Computed values

amorphous InGaZnO4 quenched at 270 K/ps, O atom (bonded to 1 In and 2 Ga; 3.32 Å from the defect) at an O vacancy (charge +2; the missing O was bonded to 3 In; nearest metals In at 2.3 Å, In at 2.5 Å, In at 2.7 Å, In at 3.2 Å and Ga at 3.5 Å) | r2SCAN (remark: such values missed their lab check; a learned potential made the glass) | ¹⁷O C_Q 6.73 MHz | electric field gradient asymmetry parameter 0.49